Simulation summary

Sc4In3N7 in No. 12; SevenNet-l3i5 (machine-learned potential); ΔHf -0.98 eV per atom